First-principles data

orthorhombic BrHITl (Ima2) by TPSS => mixing energy relative to TlHBr<sub>2</sub> and TlHI<sub>2</sub> in the I4/mcm structure -2.458 meV per atom